Computed values

Calculations on the gas-phase reaction Al(N(CH3)2)2(acac) → Al(CH3C(O)CHC(CH2)O)(N(CH3)2) + HN(CH3)2 (acac: acetylacetonate) with transition-state theory on r2SCAN-D4//PBE0-D3(BJ) with Lindemann falloff (remark: the same calculation in ωB97M-V missed its lab check on main-group rates; the saddle lies below the separated products) yield a base-10 logarithm of the reaction rate constant in s⁻¹ at 300 °C in N₂ at 100 Pa of 1.3.

Calculations on the removal of one chlorine atom from an isolated TaF₃Cl molecule to leave TaF₃ with B2GP-PLYP-D3(BJ)//ωB97X-D3(BJ) (remark: not checked against measurements) yield a D_0 of 4.13 eV.

With PBEsol + Boltzmann transport, we obtain for Si-terminated C54 TiSi2(010) roughened by 0.5 monolayer of its own atoms on random lattice sites (mean of 2 samples, cut with its top layer 0.72 Å above the next (Ti) layer, 163 Å² surface cell, with a the shortest axis and c the longest) (remark: the same calculation in r2SCAN missed its lab check on pure metals; the bare face reconstructs in this cell) a diffuse scattering fraction 1 - p (0 for specular scattering) of 0.800, a resistivity size-effect coefficient per surface, Δρ × t, thick-film limit, average over current directions of 15.50 μΩ cm nm, a resistivity size-effect coefficient per surface, Δρ × t, thick-film limit, transport along [100] of 14.69 μΩ cm nm and a resistivity size-effect coefficient per surface, Δρ × t, thick-film limit, transport along [001] of 16.34 μΩ cm nm.

Calculations on GaEt3 adsorbed on amorphous HfO2 with 6.7 OH per nm² (coverage 0.84 per nm², intact) with r2SCAN+rVV10 (remark: one small patch, and a learned potential made the glass) yield a total Bader charge summed over the adsorbate atoms, net of nuclear charge of -0.07 e and an adsorbate-induced shift of the vacuum level of 0.51 eV.

Calculations on tricarbonyl(trimethylenemethane)ruthenium adsorbed on a full inhibitor layer of benzaldehyde (bound by benzaldehyde → C7H5O* + ½ H2; 2.5 per nm²), less one molecule per cell, on clean (0001) facet of Ru (1.57 nm² surface unit cell) with transition-state theory on optB88-vdW//r2SCAN+rVV10 (remark: not checked against measurements; it binds more strongly between the inhibitors; with estimated vibrations) yield an Arrhenius desorption activation energy of the intact molecule at 250 °C of 0.75 eV, a 150 °C rate constant for desorption as the intact molecule, as log10(k/s⁻¹) of 8.6, a 250 °C rate constant for desorption as the intact molecule, as log10(k/s⁻¹) of 10.3 and a 350 °C rate constant for desorption as the intact molecule, as log10(k/s⁻¹) of 11.5.

With BEEF-vdW on rev-vdW-DF2 geometries, we obtain for an ordered monolayer of the alcohol C4H10O (R-OH → RO* + H*, R = butyl, H* on a surface anion) on bare (001)-oriented monoclinic WO₃ surface (remark: this kind of calculation missed its lab check; at one density or more, protons moved, so the layer isn't quite the equation's product) an energetically most favourable coverage on a per-molecule basis, of 1.84 and 3.69 of 3.69 molecules/nm².

Calculations on an isolated [110] wire in vacuum, 1.2 nm in diameter, of PtAl (P2₁3) (54 atoms/cell, cell formula Al₂₇Pt₂₇) with PBEsol on rescaled r2SCAN geometries yield an electronic density of states at the Fermi energy, N(E_F) of 0.388 states/(eV atom).

With transition-state theory on optB88-vdW//r2SCAN+rVV10, we obtain for the reaction O-H* + HfCl4 → O-HfCl3* + HCl at a full inhibitor layer of ethanol (bound by EtOH + OH* → C2H5O* + H2O; 5.4 per nm²) on amorphous Al2O3 with 7.2 OH per nm² (1.11 nm² cell, gas at 10 Pa) (remark: not checked against measurements; one patch of a glass that a learned potential made; the slab has a lower form; with estimated vibrations) a common logarithm of the forward reaction rate coefficient (per second, from the adsorbed state) at 250 °C of 3.5.

Calculations on the reaction N-H* + SiHCl3 → N-SiCl3* + H2 on a-Si₃N₄ with an areal density of 4.3 per nm² for NH₂ and 4.3 per nm² for NH (1.16 nm² surface unit cell, gas-phase pressure of 10 Pa) with transition-state theory on ωB97M-V//r2SCAN+rVV10 (remark: r2SCAN+rVV10 missed its lab check on sticking probabilities; includes a surface proton's move; its edge-sharing tetrahedra may be unusually reactive; one patch of a glass that a learned potential made; other bonds change too; the slab has a lower form; with estimated vibrations) yield a common logarithm of the forward reaction rate coefficient (per second, from the adsorbed state) at 250 °C of 2.6.

Calculations on a Ga atom (bonded to 4 O; 2.59 Å from the defect) at interstitial H (charge -1; as a hydroxyl; nearest metals Ga at 2.6 Å, In at 2.9 Å, In at 3.0 Å, Ga at 3.8 Å and Zn at 3.8 Å) in amorphous InGaZnO4 of low density (4.75 g/cm³) with HSE06 on r2SCAN geometries (remark: such values missed their lab check; a learned potential made the glass; metals trap two of the electrons, and in HSE06 such forms are almost never as stable as charge +1) yield a C_Q(⁷¹Ga) of 6.8 MHz.

Calculations on an O atom (bonded to 4 In; 2.35 Å from the defect) at an O vacancy (charge 0; the missing O was bonded to 3 In and 1 Zn; nearest metals Zn at 1.5 Å, In at 2.0 Å, In at 2.4 Å, In at 2.7 Å and In at 3.4 Å) in a-In–Ga–Zn–O with cation ratio In:Ga:Zn = 3:1:2 with HSE06 on r2SCAN geometries (remark: such values missed their lab check; a learned potential made the glass; includes a lasting rearrangement of the glass) yield a ¹⁷O C_Q of 2.01 MHz.

With r2SCAN, we obtain for indium monoantimonide (F-43m) (under uniaxial tension along [110], all other stress components relaxed) a min. In-Sb distance at max. stress (neighbors defined at zero strain) of 2.84 Å and a maximum In–Sb bond length at peak stress (bonds as defined in the unstrained crystal) of 3.07 Å.

With HSE06 on r2SCAN geometries, we obtain for an O atom (bonded to 3 In and 1 Zn; to 2 In and 1 Zn without the defect; 3.39 Å from the defect) at interstitial H (charge -1; as a hydroxyl; nearest metals Ga at 2.4 Å, Ga at 2.6 Å, Zn at 2.6 Å, In at 2.7 Å and In at 2.8 Å) in amorphous In-Ga-Zn oxide (In:Ga:Zn = 5:1:3) (remark: such values missed their lab check; a learned potential made the glass; it may ionize in a larger cell; metals trap two of the electrons, and in HSE06 such forms are almost never as stable as charge +1; includes a lasting rearrangement of the glass) a ¹⁷O C_Q of -2.61 MHz.

With HSE06 on r2SCAN+rVV10 geometries, we obtain for polar o-phase (Pca21) HfO₂ containing uncompensated O vacancies at a site concentration of 1.56% ((001) thin film biaxially strained by -2%, Hf₃₂O₆₃ simulation cell) (remark: not checked against measurements) a computed E_g (counting any defect levels) of 2.8 eV.

With r2SCAN ΔSCF on HSE06 geometries, we obtain for an O atom (bonded to 2 Si at 1.64 Å with an angle of 128°; 3.6 Å from the defect's centre; 3.1 Å into the amorphous SiO2 from the interface) at a Si dangling bond (backed by three O) (charge 0; spin moment 1 μB; 3.5 Å into the amorphous SiO2 from the interface) in a stack of Si(110)–SiO₂ interface model 2 (remark: atoms' shifts narrowly missed their lab check; one small model of the interface; the mean of any spin-split line) an O 1s CLS vs. the same atom with the defect absent of 0.01 eV.

With ωB97M-V//ωB97X-D3(BJ), we obtain for the removal of one hydrogen atom from an isolated Ga(O)H molecule to leave GaO (remark: not checked against measurements) a D_0 of 2.93 eV.

Calculations on the aqueous equilibrium [Ce(H2O)9]⁴⁺ + C2H3O2⁻ ⇌ [Ce(C2H4O2)(OH)(H2O)7]³⁺ + H2O (ligand, in any protonation state: acetate) with PBE0-D3(BJ)/SMD//B3LYP-D4 with 12 explicit outer waters (remark: the same calculation in ωB97M-V/SMD missed its lab check; the method's mean absolute error on like measurements is 2.2 log units) yield a lg K for complex formation at 25 °C of 6.7.

Calculations on the gas-phase reaction RhCp(CO)(NCMe) → RhCp(CO) + MeCN (NCMe: acetonitrile) with PBE0-D3(BJ) yield a Rh-N bond distance to the departing ligand in the reactant complex of 1.976 Å, a Σ(Wiberg-Mayer bond orders) to the leaving ligand of 0.50, a k_rel (relaxed force constant) of the bond undergoing dissociation of 191 N/m, a Bader charge of the leaving ligand in the reactant of -0.02 e and a vertical bond dissociation energy, electronic energy only of 146 kJ/mol.

Calculations on the gas-phase electron-impact dissociative ionization e + IrBr(CO)₃ → IrBr(CO)₂⁺ + CO + 2e with B2GP-PLYP-D3(BJ)//ωB97X-D3(BJ) (remark: not checked against measurements) yield a thermochemical threshold at 0 K of 11.05 eV.

With RPBE//rev-vdW-DF2, we obtain for the conversion of surface-bound O₃ to surface-bound O₂ and one O adatom on Rh(111) with acac preadsorbed at an areal density of 1.9 nm⁻² (1.57 nm² cell, acac: acetylacetonate) (remark: the layer rearranges into a higher form than its reference, and a lower one may exist; no saddle, as the path falls straight to the products; a reactant or product has no intact minimum) a peak energy of the proposed pathway relative to the adsorbed products at infinite separation of 2.15 eV and an E_max of the proposed path vs. gas-phase reactant of -1.88 eV.

Calculations on SiH3(NEt2) adsorbed on Ir(111), with a quarter layer of O in fcc hollows (2×2) (molecular adsorbate, areal density 0.98 nm⁻²) with r2SCAN+rVV10 (remark: at best metastable, as a reacted form is lower in r2SCAN+rVV10) yield a shortest bond from adsorbate H to surface Ir of 1.83 Å, a largest Δr(C–H) upon adsorption of 0.156 Å, a largest Δr(C–N) upon adsorption of -0.070 Å and a largest Δr(Si–N) upon adsorption of 0.036 Å.

Calculations on an O atom (bonded to 2 In and 1 Ga; 2.63 Å from the defect) at an O vacancy holding one H (charge -1; as H on metal; the missing O was bonded to 2 In, 1 Ga and 1 Zn; nearest metals In at 1.5 Å, In at 1.8 Å, In at 2.6 Å, In at 2.8 Å and Ga at 3.4 Å) in a-In–Ga–Zn–O with cation ratio In:Ga:Zn = 2:3:1 with r2SCAN (remark: not checked against measurements; a learned potential made the glass; metals trap two of the electrons, and in HSE06 such forms are almost never as stable as charge +1; without the cell's charged background, about 0.2 eV higher per unit of positive charge; with the core hole its sign may differ) yield an initial-state oxygen 1s core-electron binding energy minus its mean value in the film without defects of 0.08 eV and a ΔE_B(O 1s, initial state) with respect to the same site in the defect-free cell of 0.31 eV.

Calculations on t-phase ZrO₂ (space group P42/nmc) with 6.25 cation% Ce (epitaxially strained to the (001) plane of the polar phase at -1% biaxial strain, in its own lowest-energy orientation, single Zr₃₀Ce₂O₆₄ SQS) with r2SCAN+rVV10 yield a mean Bader charge on Ce atoms of 2.41 e, a mean Bader charge on Zr atoms of 2.70 e and a mean Bader charge on O atoms of -1.34 e.

Calculations on rutile-phase TiO₂ containing 2 Y in place of Ti and 1 vacant O site per 8 formula units (lowest-energy ordering sampled, (001) thin film, biaxial misfit strain of +2%, Imm2 structure, undistorted rutile axes labeled so that a ≤ b) with LDA (remark: the same calculation in r2SCAN+rVV10 missed its lab check; r2SCAN+rVV10 missed a lab check of how strain shifts anatase's soft mode; undoped rutile TiO2 comes out much too soft) yield a frequency of the a-polarised soft phonon of 219 1/cm, a b-axis soft-mode frequency of 219 1/cm, a wavenumber of the soft transverse optical phonon polarised along c of 142 1/cm, a relative weight of the soft mode in the phonon part of the permittivity (E ∥ a) of 0.31, a proportion of the ionic dielectric response along b arising from the soft phonon of 0.31 and a fraction of the c-axis ionic permittivity due to the soft mode of 0.14.